Computed values

[HISS] YHBrI (P6₃mc): calculated energy gap = 4.51 eV
[r²SCAN] BaHfAu₂Ga₂ (P-6m2): calculated energy gap = 0.00 eV